{"compound": "NiIn2", "space_group": "Fddd", "method": "r²SCAN", "resistivity–mean free path product along the worst axis [×10⁻¹⁶ Ω m²]": 20.1}
{"compound": "SrIn5Ga", "space_group": "P4/mmm", "method": "r²SCAN", "resistivity–mean free path product along the worst axis [×10⁻¹⁶ Ω m²]": 16.2}
{"compound": "Ni7Y3Si2", "space_group": "R-3m", "method": "r²SCAN", "resistivity–mean free path product along the worst axis [×10⁻¹⁶ Ω m²]": 18.1}
{"compound": "InAu5Pd2Ca2", "space_group": "P4/mbm", "method": "r²SCAN", "resistivity–mean free path product along the worst axis [×10⁻¹⁶ Ω m²]": 20.4}
{"compound": "CuRhCa2", "space_group": "P2_1/m", "method": "r²SCAN", "resistivity–mean free path product along the worst axis [×10⁻¹⁶ Ω m²]": 53.0}
{"compound": "BiAu5Pd6", "space_group": "Immm", "method": "r²SCAN", "resistivity–mean free path product along the worst axis [×10⁻¹⁶ Ω m²]": 20.1}
{"compound": "CuNiCaAs2", "space_group": "I-4m2", "method": "r²SCAN", "resistivity–mean free path product along the worst axis [×10⁻¹⁶ Ω m²]": 18.3}
{"compound": "Au2AgTa", "space_group": "P4/mmm", "method": "r²SCAN", "resistivity–mean free path product along the worst axis [×10⁻¹⁶ Ω m²]": 12.5}
{"compound": "Ta5MnRu4", "space_group": "P4/mmm", "method": "r²SCAN", "resistivity–mean free path product along the worst axis [×10⁻¹⁶ Ω m²]": 17.0}
{"compound": "Pt8V2Nb", "space_group": "C2/m", "method": "r²SCAN", "resistivity–mean free path product along the worst axis [×10⁻¹⁶ Ω m²]": 33.4}
{"compound": "SnY2La", "space_group": "P4/mmm", "method": "r²SCAN", "resistivity–mean free path product along the worst axis [×10⁻¹⁶ Ω m²]": 16.6, "spin polarization P of the electric current [%]": 0.0}
{"compound": "Ca6ZnGa", "space_group": "I4/mmm", "method": "r²SCAN", "resistivity–mean free path product along the worst axis [×10⁻¹⁶ Ω m²]": 31.8}
{"compound": "ZnAuZr", "space_group": "P-62m", "method": "r²SCAN", "resistivity–mean free path product along the worst axis [×10⁻¹⁶ Ω m²]": 201}
{"compound": "CaAg11Zn", "space_group": "C2/m", "method": "r²SCAN", "resistivity–mean free path product along the worst axis [×10⁻¹⁶ Ω m²]": 15.2}
{"compound": "Au4Pd5Ti", "space_group": "C2/m", "method": "r²SCAN", "resistivity–mean free path product along the worst axis [×10⁻¹⁶ Ω m²]": 22.4}
{"compound": "SmRhSi3", "space_group": "I4mm", "method": "r²SCAN", "resistivity–mean free path product along the worst axis [×10⁻¹⁶ Ω m²]": 19.9}
{"compound": "SnGaAg", "space_group": "P4/nmm", "method": "r²SCAN", "resistivity–mean free path product along the worst axis [×10⁻¹⁶ Ω m²]": 15.7}
{"compound": "In4Ca", "space_group": "Imma", "method": "r²SCAN", "resistivity–mean free path product along the worst axis [×10⁻¹⁶ Ω m²]": 15.2}
{"compound": "SnGa4Zn3La2", "space_group": "P-4m2", "method": "r²SCAN", "resistivity–mean free path product along the worst axis [×10⁻¹⁶ Ω m²]": 61.4}
{"compound": "Al2InSr8", "space_group": "Immm", "method": "r²SCAN", "resistivity–mean free path product along the worst axis [×10⁻¹⁶ Ω m²]": 97.1, "spin polarization P of the electric current [%]": 13}
{"compound": "Cr4Ti2Ge3C3", "space_group": "C2/c", "method": "r²SCAN", "resistivity–mean free path product along the worst axis [×10⁻¹⁶ Ω m²]": 40.9}
{"compound": "Pt3PdCr", "space_group": "C2/m", "method": "r²SCAN", "resistivity–mean free path product along the worst axis [×10⁻¹⁶ Ω m²]": 20.0}
{"compound": "ZrIn2", "space_group": "I41/amd", "method": "r²SCAN", "resistivity–mean free path product along the worst axis [×10⁻¹⁶ Ω m²]": 33.2}
{"compound": "RhAgBa2O6", "space_group": "I4/m", "method": "r²SCAN", "resistivity–mean free path product along the worst axis [×10⁻¹⁶ Ω m²]": 494, "spin polarization P of the electric current [%]": 9}
{"compound": "Tl2MnSb2Se6", "space_group": "C2/m", "method": "r2SCAN+rVV10", "resistivity–mean free path product along the worst axis [×10⁻¹⁶ Ω m²]": 50.6, "spin polarization P of the electric current [%]": 65}
{"compound": "SnAgTm", "space_group": "P6_3mc", "method": "r²SCAN", "resistivity–mean free path product along the worst axis [×10⁻¹⁶ Ω m²]": 125}
{"compound": "Ti4Pd3Zn2", "space_group": "P-3m1", "method": "r²SCAN", "resistivity–mean free path product along the worst axis [×10⁻¹⁶ Ω m²]": 26.0, "spin polarization P of the electric current [%]": -28}
{"compound": "Np2CdF11", "space_group": "Ibam", "method": "r2SCAN+U", "resistivity–mean free path product along the worst axis [×10⁻¹⁶ Ω m²]": 538, "spin polarization P of the electric current [%]": 100}
{"compound": "GaCa5", "space_group": "P4/mmm", "method": "r²SCAN", "resistivity–mean free path product along the worst axis [×10⁻¹⁶ Ω m²]": 21.9}
{"compound": "FeIr4Zn2Ge", "space_group": "P4/mmm", "method": "r²SCAN", "resistivity–mean free path product along the worst axis [×10⁻¹⁶ Ω m²]": 25.1, "spin polarization P of the electric current [%]": 43}
{"compound": "Zr4AlC2Bi", "space_group": "P-6m2", "method": "r²SCAN", "resistivity–mean free path product along the worst axis [×10⁻¹⁶ Ω m²]": 106}
{"compound": "La3In2Ge", "space_group": "P-3m1", "method": "r²SCAN", "resistivity–mean free path product along the worst axis [×10⁻¹⁶ Ω m²]": 28.9}